Computed values

Na6PdSi2 [R-3m] by DFT-r2SCAN => density 2.31 g/cm³, energy above competing phases 86 meV/atom, cohesive energy 2.29 eV/atom, states at Fermi level 0.27 per eV per atom
NdNi4Al [Cmmm] by DFT-r2SCAN => formation energy -0.44 eV per atom